Q: What does ωB97M-V/C-PCM//B3LYP-D4 give for the aqueous oxidation of the Si-Sn bond of SiF3-SnH3 (a cluster model of SiGeSn) by HO2⁻ (3 further explicit waters, etchant at 1 mol/L, an alternative to the lowest path found, multistep oxidation) (remark: this method missed its lab check; rough, as a constrained structure stands in for a saddle)?
A: The ΔG‡ at 25 °C (maximum rise in G from the reactants or any prior minimum) is 48.1 kJ mol⁻¹.

Q: What does DFT (r2SCAN) give for Zn on Si's site in alpha-quartz SiO2 in P3221 (net spin 0 μB at charge 0 and 1 μB at charge -1) (remark: the spin is unsure)?
A: The generalised configuration coordinate offset ΔQ between the 0 and -1 charge states is 11.78 amu^½ Å and the largest shift in atomic position between the relaxed 0 and -1 charge states is 1.17 Å.

Q: What does optB88-vdW//r2SCAN+rVV10 give for the reaction O-H* + BCl3 → O-BCl2* + HCl on amorphous Al2O3 with 7.2 OH per nm² (1.11 nm² cell) (remark: not checked against measurements; one patch of a glass that a learned potential made; the slab has a lower form)?
A: The reaction energy from the separated reactants to the separated products, with the surface annealed is -1.20 eV.

Q: What does r2SCAN on r2SCAN+rVV10 geometries give for a surface Si atom (bonded to 3 Co and 3 Si, and to 2 C of the adsorbate; 0.2 Å below the adsorbate-free surface's top heavy atom; one of 3 alike) beside intact adsorbed benzene on clean Si-Co-Si trilayer-terminated CoSi<sub>2</sub>(111) (coverage 0.91 per nm²)?
A: The Si Bader charge (ground state) is 1.12 e and the Bader charge of Si with the core hole (hole charge included) is -0.07 e.